DFT results

Calculations on Hf2MnRu (space group Fm-3m) (at the lattice parameters of Ta2MnRu) with GGA-PBEsol (remark: without LO-TO splitting) yield a highest phonon wavenumber at q = 0 (without LO–TO splitting) of 238 cm^-1.
With DD-r²SCANH, we obtain for Cs2MgTiTe4 (space group I-42m) a theoretical Eg (direct) of 2.777 eV.
With vdW-DF3-opt2, we obtain for Cu2Ga2SeS3 (space group C2) a theoretical bandgap energy of 0.57 eV. In the lab, CuGaS1.5Se0.5 (alloy, I-42d) shows an optical gap of 2.14 eV (temperature not clearly stated, probably 77 K, absorption).
Calculations on PbGe4SSe4 (space group R3m) with B3LYP (remark: doubtful) yield a theoretical bandgap energy of 0.80 eV.
With HSE, we obtain for FeGa2O4 (space group P-3m1) a theoretical bandgap energy of 0.00 eV.
With GGA-PBEsol, we obtain for MgZrAuAg (space group F-43m) a lowest Γ-point phonon frequency excluding acoustic modes (imaginary reported as negative) of 84.46 cm^-1.
Calculations on AlIn4P4Sb (space group P1) with HISS yield a hole eff. mass (directional harmonic avg.) of 0.218 m_0, a G_VRH of 38.81 GPa, a VRH-averaged elastic modulus E of 98.88 GPa, a highest Γ-point phonon frequency of the simulation cell of 422.0 cm^-1, an In5P4Sb–Al5P4Sb mixing energy (I-4 endmembers as reference) of 2.499 meV atom⁻¹ and a polycrystalline Poisson's ratio ν (Hill average) of 0.274.
Calculations on La2Sn2S3OCl2 (space group Pm) with r²SCAN yield a lowest Γ-point phonon frequency excluding acoustic modes (imaginary reported as negative) of 32.55 cm^-1, a one-third of the trace of the high-frequency dielectric tensor of 4.741 and a static refractive index n(0) averaged over directions of 2.177.
With MACE-MPA-0+D3(BJ) (machine-learned potential), we obtain for SnGeHfO6 (space group P312) (remark: without LO-TO splitting) a highest phonon wavenumber at q = 0 (without LO–TO splitting) of 707 cm^-1.
With GGA-PBEsol, we obtain for hexagonal SrAl2O4 (space group P6_322) (remark: without LO-TO splitting) a highest phonon wavenumber at q = 0 (without LO–TO splitting) of 1013 cm^-1.
With r²SCAN, we obtain for HfAuCoZn (space group F-43m) (remark: not the ground state) an E_form of -0.32 eV per atom.
With r²SCAN+SOC, we obtain for In3AlN3P (space group P3m1) an E_form of -0.26 eV per atom.
With rVV10, we obtain for W4SeTe7 (space group Cm) (uniaxial strain ∥ [001]: -0.8%) a theoretical Eg (direct) of 0.862 eV.
With r²SCAN, we obtain for Pt (space group Fm-3m) a N(E) within ~0.2 eV of EF of 1.783 states/eV per atom, a mean Fermi speed of 4.294 10⁵ m/s, a G_VRH of 52.57 GPa, a VRH-averaged elastic modulus E of 148.2 GPa, a stiffness matrix element C11 of 332.5 GPa and a stiffness matrix element C12 of 245.2 GPa. Experiment gives it a shear modulus of 61 GPa (polycrystal, 291 K, pure, cast), a Young's modulus of 167 GPa (polycrystal, drawn), a C11 of 346.7 GPa (single crystal, 300 K) and a C12 of 251 GPa (cubic, single crystal, 298 K).
With HISS, we obtain for Rb3TaSe2Po2 (space group Fmm2) a theoretical Eg (direct) of 2.350 eV.
With GGA-PBEsol, we obtain for ScSbTe (space group P4/nmm) a N(E) within ~0.2 eV of EF of 0.450 states/eV per atom, a Drude plasma energy ħω_p averaged over directions of 4.823 eV, an intraband plasma energy for polarisation parallel to the basal plane of 5.672 eV, a Drude ħω_p (c-axis component) of 2.329 eV, a ⟨ρλ⟩ (orientational average) of 16.07 10⁻¹⁶ Ω m² and a (ρλ)_ab of 11.91 10⁻¹⁶ Ω m².
Calculations on K2PBr5 (space group I4mm) with r²SCAN yield a conduction-band effective mass of 0.58 m_0.
With HSE, we obtain for Ca4TaNbP6 (space group C2) (remark: doubtful: it includes the strain energy of another functional's geometry) an E_form of -0.92 eV per atom.
Calculations on CdCN2 (space group R-3m) (uniaxial strain ∥ [1-100]: +1.5%) with HSE06@PBE yield a theoretical Eg (direct) of 3.545 eV.
Calculations on WRh (space group P4/mmm) with LDA yield an incompressibility of 346 GPa.
With PBEsol+D3(BJ), we obtain for zincblende GaN ((110) plane strained biaxially by -1.2%) an E(ε) − E(0) of 4.216 meV atom⁻¹ and a ⟨σ∥⟩ (tension positive) of -5.081 GPa.
With GGA-PBEsol, we obtain for Ca2GaAl (space group Cmcm) a N(E) within ~0.2 eV of EF of 0.664 states/eV per atom, a G_VRH of 30.36 GPa, a VRH-averaged elastic modulus E of 74.19 GPa, a polycrystalline Poisson's ratio ν (Hill average) of 0.222, a polycrystalline longitudinal sound velocity of 5.268 km/s and a transverse acoustic velocity vT in polycrystalline form of 3.149 km/s.
Calculations on SrPtO3 (space group Imma) with GGA-PBEsol (remark: without LO-TO splitting) yield a highest phonon wavenumber at q = 0 (without LO–TO splitting) of 616 cm^-1.
With r²SCAN, we obtain for Sc2ZnSnO6 (space group R3) (uniaxial strain ∥ [0001]: -1%) an E(ε) − E(0) of 0.686 meV atom⁻¹ and a uniaxial stress (tension positive) of -1.892 GPa.